DFT results

At the HSE06 + spin-orbit coupling level, electron carriers in C12H12CdN12 (P-1, #2) shows a 300 K Seebeck coefficient when doped to 1e+18 carriers per cubic centimeter of -651 μV/K, a 300 K Seebeck coefficient when doped to 1e+19 carriers per cubic centimeter of -453 μV/K, a 300 K Seebeck coefficient when doped to 1e+20 carriers per cubic centimeter of -258 μV/K and a 300 K Seebeck coefficient when doped to 1e+21 carriers per cubic centimeter of -78 μV/K.

According to HSE06 + spin-orbit coupling, electrons in β-NaVO3 (Pnma) (remark: The electrons are so heavy that they may hop rather than move in bands, which the calculation assumes) has a 300 K Seebeck coefficient when doped to 1e+18 carriers per cubic centimeter of -782 μV/K, a 300 K Seebeck coefficient when doped to 1e+19 carriers per cubic centimeter of -583 μV/K, a 300 K Seebeck coefficient when doped to 1e+20 carriers per cubic centimeter of -386 μV/K and a 300 K Seebeck coefficient when doped to 1e+21 carriers per cubic centimeter of -200 μV/K.